Calculated properties

Compound	Space group	System	Theory	Result
LiNaPb₂Br₄Cl₂	P1	-	PBEsol	ΔE_mix vs. R3 LiNaPb₂Cl₆ and R3 LiNaPb₂Br₆ 5.032 meV/atom; hole eff. mass (directional harmonic avg.) 1.327 mₑ
HfZr₅Al₂N₂	Amm2	-	PBEsol	volume 17.0 Å³/atom
α-NaVO₃	-	oxygen-site fluorine (2-fold site), 1 out of 24	PBEsol	net spin magnetic moment per cell 1 Bohr magnetons; highest spin magnetic moment among all atomic sites 0.336 Bohr magnetons
Pd₃Ni	P6₃/mmc	-	LDA	DOS within ~0.2 eV of EF 2.072 states/eV per atom; spin polarisation in the vicinity of the Fermi level -59.43 %; highest spin magnetic moment among all atomic sites 0.848 Bohr magnetons